Simulation summary

Compound	Space group	Case	Functional	Result	measured
Cl6K5Rb	C2/m, No. 12	-	SevenNet-l3i5 (machine-learned potential)	formation energy -2.00 eV per atom	-
Ba2SrZr2SnO9	Cmmm	-	rigid-ion Morse (force field)	volume 14.4 Å³ per atom	-
Ge3Si2Sn	I-4m2, No. 119	under +1% of biaxial strain in the (001) plane	GGA-PBEsol	lattice constant a 4.085 Å; lattice constant c 17.07 Å	-
zinc-blende GaSb (110) surface	-	10.8 Å film	GGA-PBEsol	calculated smallest direct gap 0.745 eV	bulk GaSb (ZnS type, F-43m): band gap = 0.7 eV (298 K)